Simulation summary

[hybrid DFT (HSE06)] Ga2 Ge1 N4 Zn1 (space group #121): κL along the highest-κL direction (BTE, HSE06, 300 K) = 89.94 W/(m·K)
[Boltzmann equation in r2SCAN] Al1 In2 N3 (space group #36): coherence fraction κC/(κP + κC) at 300 K from r2SCAN BTE calculations = 0.16 %, anisotropy factor κ_lat(max)/κ_lat(min) at T = 300 K from the BTE with the r2SCAN meta-GGA = 1.17, lattice thermal conductivity along the least conductive direction at 300 K (BTE, r2SCAN) = 44.94 W/(m·K), average phonon linewidth-to-frequency ratio at 300 K from the Boltzmann transport equation with r2SCAN = 0.37 %, r2SCAN direction-averaged lattice thermal conductivity κL at 300 K = 49.53 W/(m·K)